Q: What does optB88-vdW give for the (100) surface of LiIr3 in Imm2 (6.7 Å film) (remark: doubtful: it includes the strain energy of another functional's geometry)?
A: The specific surface energy is 2.98 J/m^2.

Q: What does EAM (force field) give for eta-TiNi₃ (0001) in P6₃/mmc, No. 194 (14.6 Å slab)?
A: The specific surface energy is 1.73 J/m^2.

Task: estimate the MS2 result for TiMo (010) in Cmmm, No. 65 (13.9 Å slab) (remark: doubtful: it includes the strain energy of another functional's geometry).
Answer: specific surface energy 2.50 J/m^2

Q: What does LDA give for CoAgCu (110) in I4mm, No. 107 (9.2 Å slab)?
A: The specific surface energy is 1.75 J/m^2.

Q: What does r²SCAN+D3(BJ)-ATM give for W₂MoN₃ (010) in Cm, No. 8 (4.3 Å slab) (remark: doubtful: it includes the strain energy of another functional's geometry)?
A: The specific surface energy is 2.42 J/m^2.

Task: estimate the LDA result for CaNi₂Si₂ (100) in I4/mmm, No. 139 (6.0 Å slab) (remark: doubtful: it includes the strain energy of another functional's geometry).
Answer: specific surface energy 1.65 J/m^2

Q: What does GGA-PBEsol give for Ti₃N₂ (0001) in R3̄c, No. 167 (4.8 Å slab)?
A: The specific surface energy is 3.10 J/m^2.

Q: What does r²SCAN give for CdTe (110) (9.2 Å slab) (remark: doubtful: it includes the strain energy of another functional's geometry)?
A: The specific surface energy is 0.26 J/m^2.

Task: estimate the LDA result for C40 NbSi₂ (0001) (11.0 Å slab) (remark: doubtful: it includes the strain energy of another functional's geometry).
Answer: specific surface energy 2.64 J/m^2

Q: What does SCAN give for CuPt-ordered InGaAs₂ (112̄0) in R3m, No. 160 (8.3 Å slab) (remark: doubtful: it includes the strain energy of another functional's geometry)?
A: The specific surface energy is 0.56 J/m^2.

Q: What does optB88-vdW give for the (001) surface of bcc Fe in Im-3m (8.4 Å film) (remark: doubtful: it includes the strain energy of another functional's geometry)?
A: The specific surface energy is 2.84 J/m^2.
Experimentally, Fe (α (bcc), Im-3m) has a mean surface energy of 2.2 J/m².

Q: What does EAM (force field) give for L12 Zr₃Al (111) (5.1 Å slab)?
A: The specific surface energy is 1.19 J/m^2.